First-principles data

Compound  Space group  Method  G [GPa]  Young's modulus [GPa]
Re3Nb2Ta  Cmmm  DFT (r2SCAN)  148  378
TaInF8  Cmmm  r2SCAN+rVV10  31  78